Ge hopping along O-Si⁴⁺-O at a Si(110)/SiO2 interface, model D (around 8: Si-O-Si 127° and 136°) by HSE06 (CP2K, on relaxed structures) → formation energy relative to the atom in crystalline Si 4.22 eV, migration barrier 0.0652 eV
Si atom jump along Si(0)–Si(2+)–O (entry 46, d(Si–Si) = 2.34 Å, θ(Si–O–Si) = 150°) in Si(001)/SiO2 interface model B at a strain of +6.0% by HSE06 (CP2K, on relaxed structures) → formation energy relative to the atom in crystalline Si 3.43 eV, energy change in the hop 0.0167 eV
P hopping along Si³⁺-O-Si³⁺ at a Si(111)/SiO2 interface, model A (across 36: Si-O-Si 152°) by HSE → formation energy relative to the atom in crystalline Si 3.20 eV, energy change in the hop -0.101 eV, migration barrier 1.41 eV
arsenic diffusion via Si⁰–Si²⁺–O at the -3.5% strained Si(001)/SiO2 interface (model A, entry 4, d(Si–Si) = 2.37 Å, ∠Si–O–Si = 126°) by HSE06 (VASP, on relaxed structures, arrangements: 3) → formation energy relative to the atom in crystalline Si 3.53 eV, energy change in the hop 0.328 eV